Within r2SCAN, orthorhombic RbNaMo₃O₁₀ (Pnma, #62) is found to have a ΔE_f of -2.19 eV atom⁻¹. Fe6RhSi (P4/mmm) was studied in r2SCAN, where its average volume per atom equals 12.1 Å^3/atom.